First-principles data

According to r²SCAN, AgInS₂ (R3̄m, #166) has a bulk modulus of 77 GPa. In the lab, AgInS2 (chalcopyrite, I-42d) shows a bulk modulus of 54.1 GPa.
According to r2SCAN+rVV10, Fe₅AgSe₂ (P4mm, #99) has a formation energy of -0.07 eV/atom.
According to r²SCAN, NbAuSn₂ (I4/mmm, #139) has a formation energy of 0.06 eV/atom.
At the r2SCAN+U level, Fe₃GaRh₂O₉ (R3̄c, #167) shows a calculated least direct gap of 0.87 eV.